DFT results

- Al-doped tetragonal (P42/nmc) HfO2 with Al on 12.5% of cation sites and compensating vacancies on 3.12% of O sites, coherent with the (111) plane of the polar phase at +2% biaxial strain, in its own most stable orientation, one SQS supercell (Hf28Al4O62): PBEsol (remark: the same calculation in r2SCAN+rVV10 missed its lab check; the monoclinic phase is strongly distorted; the tetragonal cell is distorted, and is tetragonal only on average) energy relative to the monoclinic film -52.1 meV per formula unit
- La-substituted Pbca Hf0.5Zr0.5O2 (antipolar orthorhombic), La/(all cations) = 12.5%, compensating O vacancy site fraction = 3.12%, coherent with the (001) plane of the polar phase at -2% biaxial strain, in its own most stable orientation, one SQS supercell (Hf14Zr14La4O62): r2SCAN (remark: not checked against measurements) energy relative to the monoclinic film -27.0 meV per formula unit
- tetragonal (P42/nmc) Hf0.5Zr0.5O2 with Al on 6.25% of the cation sites and Ta on 6.25% of the cation sites, clamped to the polar phase's (001) plane at +2% biaxial strain, in its own lowest orientation, one quasi-random Hf14Zr14Al2Ta2O64 cell: HSE06 on r2SCAN+rVV10 geometries (remark: the same calculation in r2SCAN+rVV10 missed its lab check; the tetragonal cell is distorted, and is tetragonal only on average) energy relative to the monoclinic film 85.1 meV per formula unit